With HSE06 on r²SCAN geometries, we obtain for an excess Sr atom in non-crystalline InGaZnO4 (E_F = (E_VBM + E_CBM)/2) (remark: not checked against measurements; a learned potential made the glass) a most stable charge state of 2 e.

Calculations on an interstitial Ga solute atom in hydrogen-containing amorphous silicon nitride (SiN:H, 20% H) (E_F = (E_VBM + E_CBM)/2) with DD-PBE0 on r²SCAN geometries (remark: not checked against measurements; the glass is a bond-switching model; the guest binds to a flaw of the glass in some cells) yield a most stable charge state of 1 e.

With HSE06 on r²SCAN geometries, we obtain for an interstitial La solute atom in hydrogen-containing amorphous silicon nitride (SiN:H, 20% H) (E_F = (E_VBM + E_CBM)/2) (remark: not checked against measurements; the glass is a bond-switching model; the guest binds to a flaw of the glass in some cells) a most stable charge state of 1 e.

Calculations on an excess Y atom in non-crystalline InGaZnO4 (E_F = (E_VBM + E_CBM)/2) with r²SCAN+rVV10 on r²SCAN geometries (remark: not checked against measurements; a learned potential made the glass) yield a most stable charge state of 3 e.

Calculations on V dopant on the Si lattice site at the Shockley partial with 90° between its line and Burgers vector in Si (Fd-3m, #227) (Burgers vector 1/6⟨112⟩, line along ⟨110⟩, glide plane (111), core structure: glide set, with the double-period reconstruction, one defect per 15.4 Å of line) with HSE06 on r²SCAN geometries (remark: not checked against measurements) yield a most stable charge state (at the core, Fermi level at mid-gap) of -1 e, a most stable charge state (in the bulk, Fermi level at mid-gap) of -1 e, a transition level above the bulk valence band (0/-1, at the core) of 0.30 eV and a transition level above the bulk valence band (0/-1, in the bulk) of 0.23 eV.

Calculations on Li_i in a-C:H with 36 at.% H (E_F = (E_VBM + E_CBM)/2) with r2SCAN meta-GGA (remark: not checked against measurements; the glass is a bond-switching model; no lower charge was tried; charge or spin leaves the guest in some cells) yield a most stable charge state of 0.00 e.

With HSE06 on r²SCAN geometries, we obtain for an excess Ru atom in non-crystalline MgSiO3 (E_F = (E_VBM + E_CBM)/2) (remark: not checked against measurements; a learned potential made the glass) a most stable charge state of 1 e.

With DD-PBE0 on r²SCAN geometries, we obtain for an excess Al atom in non-crystalline Zn2SiO4 (E_F = (E_VBM + E_CBM)/2) (remark: not checked against measurements; a learned potential made the glass) a most stable charge state of 3 e.

Calculations on amorphous SiOₓ (x = 1.75) containing one interstitial Al atom (E_F = (E_VBM + E_CBM)/2) with PBEsol on r²SCAN geometries (remark: not checked against measurements; the glass is a bond-switching model) yield a most stable charge state of 1 e.

Calculations on amorphous SiOₓ (x = 1.5) containing one interstitial Mo atom (E_F = (E_VBM + E_CBM)/2) with HSE06 on r²SCAN geometries (remark: not checked against measurements; the glass is a bond-switching model; no lower charge was tried) yield a most stable charge state of 0.00 e.

With r2SCAN meta-GGA, we obtain for an extra Li atom in amorphous LaAlO3 (Fermi level at mid-gap) (remark: not checked against measurements; a learned potential made the glass) a most stable charge state of 1 e.

Calculations on an excess Ga atom in non-crystalline Si3N4 (E_F = (E_VBM + E_CBM)/2) with r2SCAN meta-GGA (remark: not checked against measurements; a learned potential made the glass; the guest binds to a flaw of the glass in some cells) yield a most stable charge state of 1 e.